Calculated properties

LaTh$_4$Ni$_2$ (space group Cmmm, #65) (without spin polarization) was studied in r²SCAN, where its enthalpy of formation equals -0.2 eV/atom.
MgTiF$_6$ (space group R$\bar{3}$, #148) was studied in r²SCAN, where its enthalpy of formation equals -3.8 eV/atom.
In experiments on SnWO4 (phase not stated), the formation enthalpy is -1163 kJ/mol (298 K). SnWO4 (space group I41/a) was studied in r²SCAN, where its enthalpy of formation equals -1.9 eV/atom.
Within r²SCAN, LuNiCd4 (space group Cmcm) is found to have an enthalpy of formation of -0.2 eV/atom.
Within r²SCAN, Mg$_3$In$_2$N (space group R$\bar{3}$m, #166) is found to have an enthalpy of formation of -0.4 eV/atom.
Within HSE06+D3, MoSeS (space group P63mc) is found to have an enthalpy of formation of -0.9 eV/atom.
Within r²SCAN, LiMg$_2$Sn (space group Fm$\bar{3}$m, #225) is found to have an enthalpy of formation of -0.2 eV/atom.
Within r²SCAN, K$_3$Sc(BO$_3$)$_2$ (space group P$\bar{3}$m1, #164) is found to have an enthalpy of formation of -2.7 eV/atom.